Compound  Space group  System  Method  Total magnetic moment per atom [μ_B/atom]
CoCu3Al2(11-20) surface  R-3m  film thickness 5.8 Å  DFT-PBE  0.18
CoCu(001) surface  P2/m  film thickness 12.1 Å  DFT-r2SCAN  0.90
sodium hexabromorhenate  -  free-standing 2D crystal  DFT-PBE  0.33
CaMn2PAs(11-20) surface  P3m1  film thickness 3.7 Å  DFT (LDA)  1.20